Simulation summary

[r2SCAN+U] SrV(AsO4)2 (C2/m, #12): enthalpy of formation = -2.12 eV/atom
[HSE06 with spin–orbit coupling] ordered Hg0.25Cd0.75S (Pmn2_1, #31), holes: Seebeck coefficient at 900 K and a carrier concentration of 1e+18 cm⁻³ = 722 uV/K, Seebeck coefficient at 900 K and a carrier concentration of 1e+19 cm⁻³ = 524 uV/K, Seebeck coefficient at 900 K and a carrier concentration of 1e+20 cm⁻³ = 328 uV/K, Seebeck coefficient at 900 K and a carrier concentration of 1e+21 cm⁻³ = 146 uV/K